DFT results

Within r²SCAN, a (120)-oriented MgZr₄O₉ surface in No. 82 is found to have a surface energy per unit area of 1.51 J/m2.

chalcostibite copper antimony disulfide (scheme: MBD-FI, parts: layers) was studied in HSE06 without dispersion (on r2SCAN+D4's structures), where its HSE06 exfoliation energy without dispersion correction equals 24.5 meV/Å².

Within r²SCAN, TaW₂Mo in No. 225 is found to have a G-modulus of 121 GPa and an E-modulus of 318 GPa.

Ba₂Nb₇O₈Se₂ in No. 139 was studied in r²SCAN, where its area-weighted mean surface energy from the Wulff construction equals 0.46 J/m2, its percentage of total facet area from the dominant form in the equilibrium morphology equals 74 %, its flatness of the minimum-surface-energy crystal shape equals 5.46, its elongation of the Wulff shape equals 1, its ECS sphericity equals 0.58 and its formation energy of a 5 nm nanoparticle equals -2.256 eV per atom.